DFT results

r²SCAN gives Ge incorporated on the As sublattice (Ge_As) (site 1 of 5) in tetragonal InAl3As4 [P-4m2, tetragonal] (3.12% Ge substitution) (remark: doubtful) a total magnetization of the cell of 0.333 Bohr magnetons and a maximum atom-resolved spin moment of 0.084 Bohr magnetons.